Computed values

[r2SCAN+rVV10] (0001)-oriented wurtzite AlN between short-circuited silicon-terminated NiSi2(001) electrodes, 8 cation layers thick, fluorite-structure NiSi2 strained to match the film, single domain with abrupt interfaces (remark: this method missed its lab check; an electrode reconstructed; includes any change in the interface's bonding): change in the electron barrier on polarization switching (pointing away from the electrode minus toward it) = -0.75 eV, change in the electron barrier on polarization switching (pointing away from the electrode minus toward it, scaled to a thick film) = -0.73 eV, effective screening length = -0.024 Å
[PBEsol on r2SCAN+rVV10 geometries] zero-bias MIM junction of FE Hf0.5Zr0.5O2(001) (Pca2_1) with Mo(110) on both sides, 8 cation planes thick, ordered alloy, bcc Mo strained to fit the film, abrupt single-domain model, polarization counted from cubic fluorite, with Ti in place of all the outermost cations at its top interface, at the bottom electrode (remark: the same calculation in r2SCAN+rVV10 missed its lab check; includes any change in the interface's bonding): change in the electron barrier on polarization switching (pointing away from the electrode minus toward it) = 0.23 eV
[spin-polarized r2SCAN+rVV10 on geometries relaxed without spin] short-circuited RuAl/PbTiO3/RuAl (001) heterostructure with Ru-terminated RuAl and with PbTiO3 in the tetragonal P4mm phase, 17-cation-layer film, PbO termination, CsCl-structured RuAl strained to the film lattice, abrupt monodomain model (remark: the same calculation in r2SCAN+rVV10 missed its lab check; the electrode is strained by up to 8.0%; includes any change in the interface's bonding): change in the electron barrier on polarization switching (pointing away from the electrode minus toward it) = -0.22 eV
[PBEsol with a finer k-mesh on r2SCAN+rVV10 geometries] zero-bias MIM junction of FE Hf0.5Zr0.5O2(001) (Pca2_1) with W(110) on both sides, 8 cation planes thick, ordered alloy, bcc W strained to fit the film, abrupt single-domain model, polarization counted from cubic fluorite, with 1/6 O added for each outermost cation at its top interface, at the top electrode (remark: the same calculation in r2SCAN+rVV10 missed its lab check; includes any change in the interface's bonding): change in the electron barrier on polarization switching (pointing away from the electrode minus toward it) = -0.25 eV
[RPBE on r2SCAN+rVV10 geometries] (0001)-oriented wurtzite Al0.75Sc0.25N between short-circuited silicon-terminated NiSi2(111) electrodes, 8 cation planes thick, ordered alloy with zigzag chains of the rarer cation, fluorite-type NiSi2 strained to fit the film, abrupt single-domain model (remark: the same calculation in r2SCAN+rVV10 missed its lab check; includes any change in the interface's bonding): change in the electron barrier on polarization switching (pointing away from the electrode minus toward it) = 0.08 eV
[r2SCAN+rVV10] a shorted capacitor of wurtzite Al0.67Sc0.33N (0001) between V(001) electrodes, 8 cation planes thick, ordered alloy with zigzag chains of the rarer cation, bcc V strained to fit the film, single domain (remark: this method missed its lab check; the electrode is strained by up to 5.4%; an interface reacted; a band edge is near the Fermi level in r2SCAN+rVV10, so carriers may spill into the film; includes any change in the interface's bonding): change in the electron barrier on polarization switching (pointing away from the electrode minus toward it) = 0.82 eV, change in the electron barrier on polarization switching (pointing away from the electrode minus toward it, scaled to a thick film) = 0.88 eV, effective screening length = 0.036 Å
[RPBE on r2SCAN+rVV10 geometries] ferroelectric t-PbTiO3(001) (P4mm) between (001)-oriented platinum plates with no voltage across them, 17 cation planes thick, ending in PbO, fcc Pt strained to fit the film, abrupt single-domain model, with Ca in place of all the outermost cations at its top interface, at the bottom electrode (remark: the same calculation in r2SCAN+rVV10 missed its lab check; carriers spilled into the film in r2SCAN+rVV10, so barriers and fields reflect a pinned band edge, not the interface; includes any change in the interface's bonding): change in the electron barrier on polarization switching (pointing away from the electrode minus toward it) = 0.06 eV
[RPBE on r2SCAN+rVV10 geometries] ferroelectric t-BaTiO3(001) (P4mm) between (001)-oriented palladium plates with no voltage across them, 17 cation planes thick, ending in BaO, fcc Pd strained to fit the film, abrupt single-domain model (remark: the same calculation in r2SCAN+rVV10 missed its lab check; includes any change in the interface's bonding): change in the electron barrier on polarization switching (pointing away from the electrode minus toward it) = 0.26 eV
[PBEsol on r2SCAN+rVV10 geometries] a shorted capacitor of polar (Pca21) ZrO2 (001) between N-ended MoN(0001) electrodes, 8 cation planes thick, NiAs-type MoN strained to fit the film, abrupt single-domain model, polarization counted from cubic fluorite (remark: the same calculation in r2SCAN+rVV10 missed its lab check; the electrode is strained by up to 7.6%; an electrode reconstructed; includes any change in the interface's bonding): change in the electron barrier on polarization switching (pointing away from the electrode minus toward it) = -1.35 eV
[TASK on r2SCAN+rVV10 geometries] a shorted capacitor of polar (Pca21) Hf0.5Zr0.5O2 (001) between Ti-ended TiN(111) electrodes, 8 cation planes thick, ordered alloy, rock-salt TiN strained to fit the film, abrupt single-domain model, polarization counted from cubic fluorite, with 1/2 F added for each outermost cation at its top interface, at the top electrode (remark: the same calculation in r2SCAN+rVV10 missed its lab check; sensitive to spin; includes any change in the interface's bonding): change in the electron barrier on polarization switching (pointing away from the electrode minus toward it) = -0.23 eV
[PBEsol on r2SCAN+rVV10 geometries] CoSi2(111)/Pca2_1-HfO2(111)/CoSi2(111) junction in short circuit with Si termination of both electrodes, 6-cation-layer film, CaF2-type CoSi2 electrodes strained to the film's lattice, monodomain, sharp interfaces, polarization referenced to the cubic fluorite phase (remark: the same calculation in r2SCAN+rVV10 missed its lab check; the electrode is strained by up to 5.3%; includes any change in the interface's bonding): change in the electron barrier on polarization switching (pointing away from the electrode minus toward it) = -0.27 eV
[spin-polarized r2SCAN+rVV10 on geometries relaxed without spin] polar Pca2_1 ZrO2(001) slab between the Hf faces of two HfN(111) electrodes shorted together, abrupt monodomain MFM stack, ferroelectric of 8 cation layers, rs-HfN strained to its lattice, P with respect to cubic fluorite (remark: the same calculation in r2SCAN+rVV10 missed its lab check; a band edge is near the Fermi level in r2SCAN+rVV10, so carriers may spill into the film; includes any change in the interface's bonding): change in the electron barrier on polarization switching (pointing away from the electrode minus toward it) = 0.71 eV
[LDA on r2SCAN+rVV10 geometries] short-circuited RuAl/KNbO3/RuAl (001) heterostructure with Ru-terminated RuAl and with KNbO3 in the tetragonal P4mm phase, 17-cation-layer film, NbO2 termination, CsCl-structured RuAl strained to the film lattice, abrupt monodomain model (remark: the same calculation in r2SCAN+rVV10 missed its lab check; the electrode is strained by up to 5.8%; sensitive to the k-mesh; carriers spilled into the film in r2SCAN+rVV10, so barriers and fields reflect a pinned band edge, not the interface; includes any change in the interface's bonding): change in the electron barrier on polarization switching (pointing away from the electrode minus toward it) = 0.72 eV
[TASK on r2SCAN+rVV10 geometries] wurtzite Al0.67Sc0.33N(0001) capacitor with Zr-terminated ZrB2(0001) electrodes under short-circuit boundary conditions, single-domain ordered alloy film of 8 cation planes, less abundant cation in zigzag chains, atomically sharp contacts to AlB2-type ZrB2 strained to the film (remark: the same calculation in r2SCAN+rVV10 missed its lab check; carriers spilled into the film in r2SCAN+rVV10, so barriers and fields reflect a pinned band edge, not the interface; includes any change in the interface's bonding): change in the electron barrier on polarization switching (pointing away from the electrode minus toward it) = -1.81 eV
[spin-polarized r2SCAN+rVV10 on geometries relaxed without spin] t-PbTiO3(001) (space group P4mm) between TiN(001) electrodes in short circuit, 16 cation planes thick, ending in TiO2 below and PbO above, rock-salt TiN strained to fit the film, abrupt single-domain model, at the top electrode (remark: the same calculation in r2SCAN+rVV10 missed its lab check; the electrode is strained by up to 8.1%; sensitive to the k-mesh; carriers spilled into the film in r2SCAN+rVV10, so barriers and fields reflect a pinned band edge, not the interface; includes any change in the interface's bonding): change in the electron barrier on polarization switching (pointing away from the electrode minus toward it) = 0.09 eV
[PBEsol with a finer k-mesh on r2SCAN+rVV10 geometries] ferroelectric t-KNbO3(001) (P4mm) between (001)-oriented aluminum plates with no voltage across them, 16 cation planes thick, ending in NbO2 below and KO above, fcc Al strained to fit the film, abrupt single-domain model, at the top electrode (remark: the same calculation in r2SCAN+rVV10 missed its lab check; an electrode reconstructed; sensitive to the k-mesh; carriers spilled into the film in r2SCAN+rVV10, so barriers and fields reflect a pinned band edge, not the interface; includes any change in the interface's bonding): change in the electron barrier on polarization switching (pointing away from the electrode minus toward it) = 0.34 eV
[r2SCAN+rVV10] w-AlN(0001) parallel-plate capacitor (WSi2(110) plates, shorted, V = 0), 8 cation planes thick, tetragonal WSi2 strained to fit the film, abrupt single-domain model (remark: this method missed its lab check; an electrode reconstructed; includes any change in the interface's bonding): change in the electron barrier on polarization switching (pointing away from the electrode minus toward it) = -0.32 eV, change in the electron barrier on polarization switching (pointing away from the electrode minus toward it, scaled to a thick film) = -0.32 eV, effective screening length = -0.010 Å
[r2SCAN+rVV10] w-AlN(0001) parallel-plate capacitor (NbN(110) plates, shorted, V = 0), 8 cation layers, mismatch taken up by straining the rock-salt NbN, abrupt interfaces, no domain walls (remark: this method missed its lab check; includes any change in the interface's bonding): change in the electron barrier on polarization switching (pointing away from the electrode minus toward it) = 0.74 eV, change in the electron barrier on polarization switching (pointing away from the electrode minus toward it, scaled to a thick film) = 0.77 eV, effective screening length = 0.025 Å
[spin-polarized r2SCAN+rVV10 on geometries relaxed without spin] short-circuited SrRuO3/BaTiO3/SrRuO3 (001) capacitor with a tetragonal P4mm film and SrO-terminated electrodes, monodomain ferroelectric of 17 cation planes with TiO2 terminations, biaxially strained by -0.6%, cubic-perovskite-type SrRuO3 epitaxially strained to it, atomically sharp interfaces (remark: the same calculation in r2SCAN+rVV10 missed its lab check; sensitive to spin; includes any change in the interface's bonding): change in the electron barrier on polarization switching (pointing away from the electrode minus toward it) = 0.87 eV
[LDA on r2SCAN+rVV10 geometries] zero-bias MIM junction of FE HfO2(001) (Pca2_1) with V(110) on both sides, 8-cation-layer film, bcc-V strained to the film lattice, abrupt monodomain model, polarization referenced to the cubic fluorite phase (remark: the same calculation in r2SCAN+rVV10 missed its lab check; includes any change in the interface's bonding): change in the electron barrier on polarization switching (pointing away from the electrode minus toward it) = 0.26 eV
[TASK on r2SCAN+rVV10 geometries] ferroelectric t-BaTiO3(001) (P4mm) between (001)-oriented gold plates with no voltage across them, 17 cation planes thick, ending in BaO, fcc Au strained to fit the film, abrupt single-domain model (remark: the same calculation in r2SCAN+rVV10 missed its lab check; includes any change in the interface's bonding): change in the electron barrier on polarization switching (pointing away from the electrode minus toward it) = 0.54 eV
[PBEsol on r2SCAN+rVV10 geometries] FE Hf0.5Zr0.5O2(001) (Pca2_1) between (001)-oriented nickel plates with no voltage across them, 8-cation-layer film, cation-ordered, fcc Ni electrodes strained to the film's lattice, monodomain, sharp interfaces, polarization referenced to the cubic fluorite phase (remark: the same calculation in r2SCAN+rVV10 missed its lab check; includes any change in the interface's bonding): change in the electron barrier on polarization switching (pointing away from the electrode minus toward it) = -0.16 eV
[RPBE on r2SCAN+rVV10 geometries] w-Al0.67Sc0.33N(0001) capacitor (Al(111) electrodes, shorted, V = 0), 8 cation planes thick, ordered alloy with zigzag chains of the rarer cation, fcc Al strained to fit the film, abrupt single-domain model, with 1/3 N removed for each outermost cation at its top interface, at the top electrode (remark: the same calculation in r2SCAN+rVV10 missed its lab check; an electrode reconstructed; includes any change in the interface's bonding): change in the electron barrier on polarization switching (pointing away from the electrode minus toward it) = 0.24 eV
[PBEsol on r2SCAN+rVV10 geometries] a shorted capacitor of polar (Pca21) HfO2 (001) between O-ended IrO2(100) electrodes, 8 cation planes thick, rutile IrO2 strained to fit the film, abrupt single-domain model, polarization counted from cubic fluorite (remark: the same calculation in r2SCAN+rVV10 missed its lab check; the electrode is strained by up to 5.1%; includes any change in the interface's bonding): change in the electron barrier on polarization switching (pointing away from the electrode minus toward it) = 1.79 eV